First-principles data

InGaS2 (space group R3m, rhombohedral) by optB88-vdW => formation energy per atom -0.70 eV per atom
Pb3Fe2Si4O14 (space group P321) by PBE+U => formation energy per atom -2.40 eV per atom
Al3P2As (space group P3m1, trigonal) by GGA-PBE => formation energy per atom -0.60 eV per atom
AlB5P6 (space group Amm2, orthorhombic) by PBE+D3(BJ) => formation energy per atom 0.15 eV per atom
Ca3F2Br4 (space group I4/mmm, tetragonal) by r²SCAN (remark: doubtful: it includes the strain energy of another functional's geometry) => formation energy per atom -2.84 eV per atom
ZrSnO4 (space group Pc, monoclinic) by GGA-PBEsol => formation energy per atom -2.62 eV per atom
VMo2GeSi5 (space group Cm, monoclinic) by MACE-MPA-0 (machine-learned potential) => formation energy per atom -0.43 eV per atom
PbGe2Te3 (space group Immm) by GGA-PBEsol => formation energy per atom -0.15 eV per atom
K2Na2OCl2 (space group I4/mmm, tetragonal) by PBE+D3(BJ) (remark: doubtful: it includes the strain energy of another functional's geometry) => formation energy per atom -1.59 eV per atom
Ag2PdSn (space group Pm, monoclinic) by GGA-PBE => formation energy per atom -0.17 eV per atom
Hg2AsF (space group R3m) by SevenNet-0 (machine-learned potential) (remark: doubtful: it relaxed to a cell whose proportions differ from the given one's by over 8%) => formation energy per atom -0.44 eV per atom
WSe3 (space group Pm-3m) by GGA-PBE => formation energy per atom 0.21 eV per atom
TaSnS3Te (space group P3m1, trigonal) by PBE+D3(BJ) => formation energy per atom -0.48 eV per atom
SrCa2Zr2Nb2O12 (space group R-3m, rhombohedral) by LAK (remark: doubtful: it includes the strain energy of another functional's geometry) => formation energy per atom -3.25 eV per atom
CoNiSi2As2 (space group R3m, rhombohedral) by r²SCAN (remark: doubtful: it includes the strain energy of another functional's geometry) => formation energy per atom -0.09 eV per atom
Ge2Si3C3Sn2 (space group R3m, rhombohedral) by rVV10 (remark: doubtful: it includes the strain energy of another functional's geometry) => formation energy per atom 0.39 eV per atom